DFT results

According to DFT (r2SCAN), AuRbKBr3Cl (#6) has a mean density of states in a window of roughly ±0.4 eV centred on E_F of 0.320 states/eV per atom, a largest normal-mode wavenumber at the simulation cell's Brillouin-zone center of 233.3 cm-1 and a mixing energy relative to Rb2AuBr3Cl and K2AuBr3Cl in the Amm2 structure of 0.600 meV/atom.
According to DFT (r2SCAN), HfAl2N2 (#12) has a mean density of states in a window of roughly ±0.4 eV centred on E_F of 0.280 states/eV per atom.